Mg4IrGe in C2/c, No. 15 / r²SCAN / Ir 5d PDOS per atom integrated over occupied states 8.7 / Ir 5d-band center vs. EF (occupied states) -2.43 eV / Ge 4s PDOS per atom integrated over occupied states 1.8 / Ge 4s-band center vs. EF (occupied states) -8.63 eV / Ge 4p PDOS per atom integrated over occupied states 4.3 / Ge 4p-band center vs. EF (occupied states) -2.59 eV
Y2Rh5Ga4 in Fmmm, No. 69 / r²SCAN / Y 4d PDOS per atom integrated over occupied states 1.7 / Y 4d-band center vs. EF (occupied states) -2.49 eV / Rh 4d PDOS per atom integrated over occupied states 8.4 / Rh 4d-band center vs. EF (occupied states) -2.41 eV / Ga 4s PDOS per atom integrated over occupied states 1.1 / Ga 4s-band center vs. EF (occupied states) -6.91 eV
CrCo4Ga3 in P4/mmm, No. 123 / r²SCAN / Ga 4p PDOS per atom integrated over occupied states 2.4 / Ga 4p-band center vs. EF (occupied states) -4.49 eV
Li6Sr3Ta2O11 in Pmma, No. 51 / r²SCAN / Ta 5d PDOS per atom integrated over occupied states 2.4 / Ta 5d-band center vs. VBM (occupied states) -3.41 eV / O 2p PDOS per atom integrated over occupied states 5.2 / O 2p-band center vs. VBM (occupied states) -1.96 eV